Calculated properties

1. Si-N cleavage reaction in the SiN_x wet etch by aqueous HF (model cluster Si(OH)3-N(SiH3)2), with 3 extra explicit water molecules and 1 M etchant, via an associative route: LC-ωPBE-D3(BJ)/SMD//B3LYP-D4 (remark: this method missed its lab check) G(product complex) − G(separated reactants) at 25 °C -19.7 kJ mol⁻¹
2. aqueous oxidation of the Si-As bond of Si(OH)3-AsH2 (a cluster model of arsenic-doped silicon) by peracetic acid, reactants plus 3 explicit H2O, etchant conc. 1 M, multistep oxidative route: PBE0-D3(BJ)/SMD//B3LYP-D4 (remark: this method missed its lab check) G(product complex) − G(separated reactants) at 25 °C -373.1 kJ mol⁻¹